crystal; symmetry; system; experiment; functional; remark; result
LaAuCu2; Amm2; -; -; DFT-r2SCAN; -; V/N 19.1 Å^3/atom
CuTaF6; C2/m; -; -; r2SCAN+rVV10; -; average distance from the Cu site to its 4 nearest neighbors 2.099 Å
Y2SnN; P63/mmc; -; -; DFT-HSE06; doubtful: it includes the strain energy of another functional's geometry; heat of formation -1.27 eV per atom
W4Se5Te3; P3m1; -; -; r2SCAN+D3(BJ); -; V/N 22.3 Å^3/atom
Ag2Au; P-3m1; -; -; DFT-PBEsol; -; heat of formation -0.03 eV per atom
MnZn3Te2Se2; Cmm2; -; -; DFT-r2SCAN; not the ground state; "m_h* (harmonic average over directions) 0.323 mₑ; G_H 21.03 GPa; Young's modulus (Voigt–Reuss–Hill average) 51.62 GPa; largest atomic spin magnetic moment 4.287 μ_B; VRH Poisson's ratio 0.228; polycrystalline longitudinal sound velocity 3.358 km s⁻¹"
CeNiMg; P-62m; -; -; SG4; -; electronic density of states near the Fermi level (within about 0.2 eV) 1.819 states/eV per atom
HgZn4S3Se2; I-4m2; -; -; Stillinger-Weber (force field); -; V/N 21.9 Å^3/atom
TaNb2MoS8; P-6m2; -; -; HSEsol; -; computed band gap 0.00 eV
Sb2Se2Te; R-3m; -1% strain applied along the [11-20] axis; -; DD-RSH-CAM+SOC; -; computed E_g (direct) 0.519 eV
K2HfClBr5; I4mm; -; -; PET-MAD-S 1.6 (machine-learned potential); -; V/N 32.2 Å^3/atom
CsVN2; Fd-3m; +1% strain applied along the [110] axis; -; DFT-r2SCAN; -; "strain energy E_s 0.699 meV/atom; uniaxial stress (+ tensile, − compressive) 1.348 GPa"
HfRu3C; Pm-3m; +1.6% biaxial strain in the (110) plane; -; WC; -; "electronic density of states near the Fermi level (within about 0.2 eV) 0.304 states/eV per atom; strain energy E_s 11.38 meV/atom; direction-averaged in-plane stress σ_ip (positive for tension) 8.513 GPa"
Pt2AuSn4; R-3m; -; -; DFT-HSE06; -; computed band gap 0.00 eV
beta-BaB2O4; -; -2% strain applied along the [0001] axis; unstrained BaB2O4 (β, R3c): band gap = 6.2 eV; DFT-HSE06; -; computed band gap 6.68 eV
Te2O2SeS; Pm; +2% biaxial strain in the (001) plane, other dimensions held; -; CAM-B3LYP; -; computed band gap 4.80 eV